Computed values

low-density a-InGaZnO4 (ρ = 5.24 g/cm³), O atom (bonded to 2 In and 1 Ga; 3.12 Å from the defect) at an O vacancy (charge +2; the missing O was bonded to 2 In and 1 Ga; nearest metals In at 2.4 Å, Ga at 2.5 Å, In at 2.6 Å, Ga at 3.2 Å and In at 3.4 Å) by HSE06 on r2SCAN geometries (remark: such values missed their lab check; a learned potential made the glass) → ¹⁷O quadrupole coupling C_Q (eQV_zz/h) 5.27 MHz